Computed values

At the PBEsol level, tetragonal iron hemiboride (at a pressure of 16 GPa) shows a net magnetic moment of 0.92 μB/atom. As measured, Fe2B (I4/mcm) at ambient pressure has a saturation moment per atom of 1.27 μB (0 K, absolute saturation).
According to r2SCAN, BaCu2VS4 (I222) has a net magnetic moment of 0.13 μB/atom.
According to LDA, monoclinic CuNiO2 (C2/m, #12) (+0.5% (001) biaxial strain) has a net magnetic moment of 0.24 μB/atom.
At the r2SCAN level, cubic Ta3Ni (Pm-3n, #223) (same cell size and shape as V3Ni) shows a net magnetic moment of 0.00 μB/atom.